Calculated properties

r²SCAN+D3(BJ)-ATM run on YAgSSe (R-3m, #166) finished: calculated widest gap near the Fermi level = 1.978 eV, calculated gap between filled and empty levels = 1.978 eV